Computed values

Ta8Ir (I4/mmm), (301) surface | r²SCAN+rVV10 | electron work function 4.82 eV
LuPd2Si (Pnma), (201) surface | r2SCAN meta-GGA | electron work function 4.05 eV
La$_{4}$Cu$_{2}$O (I4/mmm), (101) slab | r²SCAN+rVV10 | electron work function 2.73 eV
CaAg$_{2}$Ga (Pnma), (201) slab | r2SCAN meta-GGA | electron work function 3.60 eV